Calculated properties

Formula  Space group  Case  Theory  WF [eV]
intermetallic RhPd₄Zn₅  P4/mmm  (1 0 1) facet, thickness t = 11.9 Å  PBEsol  4.4